Calculated properties

* VAl12 in Im-3: PET-OMat-S (machine-learned potential) lowest q = 0 optical phonon frequency ν_opt (minus sign if imaginary) 146.1 1/cm
* CuZnF5 in C2/c, neutral Zn vacancy, 28-atom cell: r2SCAN+D4 (remark: not the ground state) cell spin magnetic moment 6 Bohr magnetons, largest local spin magnetic moment μ_spin 1.123 Bohr magnetons
* PbSnSSe in Cm, #8, P substitutional on Se (next to 2 Pb and 3 Sn), 1 in 6: LDA calculated largest energy gap near the Fermi level 0.228 eV, calculated energy gap between occupied and unoccupied states 0.000 eV
* NiPtBi₂O₈ in P2/m, #10, neutral O vacancy (next to 2 Bi and 1 Pt), 24-atom cell, from the pure elements: HSE06 (remark: doubtful: it includes the strain energy of another functional's geometry) E_f 2.5 eV
* MgHg2Hf3Ti3Ag3 in Cmm2: MACE-MPA-0 (machine-learned potential) compression modulus 84 GPa
* ordered Ta₃Te₀.₅S₁.₅ in Amm2, #38: r2SCAN+D3(BJ) (remark: doubtful) alloy formation enthalpy from the I4/mmm parent compounds Ta₃Te₂ and Ta₃S₂ -1.979 meV/atom
* MnAu₂Ag in I4̄m2, #119, (100) facet, 8.0 Å film: r2SCAN surface energy γ 1.2 J/m²
* metacinnabar (mercury(II) sulfide), Na substitutional on Hg, 1 in 16: r2SCAN ΔE_sub -0.9 eV
* TaNb₂P₃ in Cm, #8, neutral interstitial H atom, 48-atom cell: LDA calculated energy gap between occupied and unoccupied states 0.000 eV
* Au₃Ga₂Al in Pmmn, #59, (001) facet, 5.2 Å film: r2SCAN (remark: doubtful) workfunction 4.5 eV
* Nb4Au in C2/m, (100) surface, 13.4 Å film: HSE06 workfunction 3.5 eV
* W₂MoGe₂Si₄ in I4mm, #107: PBEsol calculated bandgap energy 0.0 eV
* alpha-diarsenic tritelluride in C2/m, #12, Y substitutional on Te (site 3 of 3), 1 in 18: r2SCAN+D3(BJ) (remark: doubtful) ΔE_sub -2.2 eV
* CaNiN (calcium nickel nitride) in P4₂/mmc, #131: PBEsol DOS within ~0.4 eV of EF 0.469 states/eV per atom
* La₂Pd₃CuAl₄ in P4̄m2, #115, neutral Al-on-Pd antisite defect (4-fold site), 30-atom cell: PBEsol DOS within ~0.4 eV of EF 0.676 states/eV per atom
* TiHf₂TaSe₈ in C2/m, #12, Te substitutional on Se (next to 1 Hf and 2 Ta), 1 in 24: r2SCAN+D3(BJ) DOS within ~0.4 eV of EF 0.351 states/eV per atom
* Ca₄Ag₃Bi₈ in P4̄m2, #115, neutral Ag vacancy (site 3 of 3), 30-atom cell: PBEsol mean radial displacement of the defect's first coordination shell (positive outward) -0.232 angstrom, maximum change in position of a host atom 0.692 angstrom
* Cu₂NiAu₃Ag₃In₆ in R3, #146: GAM (remark: doubtful) DOS within ~0.4 eV of EF 0.334 states/eV per atom
* HfSn3S7Se in R3m: r2SCAN lattice constant a 7.461 angstrom, c 18.01 angstrom
* Nb2RhAl3 in P63/mmc, neutral Rh-on-Al antisite, 36-atom cell, from the pure elements: r2SCAN+SOC E_f 0.5 eV
* CsGdMnSe3 in Cmcm, neutral Se vacancy (next to 2 Mn), 36-atom cell, from the pure elements: r2SCAN (remark: not the ground state; doubtful: it includes the strain energy of another functional's geometry) E_f 4.6 eV
* CaLaZnIn in F4̄3m, #216: HISS calculated bandgap energy 0.0 eV
* IrGe₂ in Fm3̄m, #225, (110) facet, 12.5 Å film: PBEsol workfunction 4.7 eV
* Ti₂Co₂Cu in P4/mbm, #127, (100) facet, 13.3 Å film: LDA (remark: doubtful: it includes the strain energy of another functional's geometry) surface energy γ 2.8 J/m²